First-principles data

Within r²SCAN ΔSCF on r²SCAN+rVV10 geometries, a surface Cu atom (bonded to 9 Cu, and to As of the adsorbate; 0.1 Å above the adsorbate-free surface's top heavy atom) beside intact adsorbed AsH2(tBu) on bare Cu(111) (coverage 1.14 per nm²) (remark: its lab check passed, but had no case like this) is found to have a binding energy of the Cu 2p3/2 photoemission line (zero at the Fermi level, calibrated using one measured line) of 933.02 eV, a Cu 2p3/2 core-level shift with respect to the substrate line of 0.22 eV, an initial-state component of the Cu 2p3/2 binding energy shift with respect to the substrate line of 0.33 eV and a final-state component of the Cu 2p3/2 CLS (referenced to the substrate line) of -0.11 eV.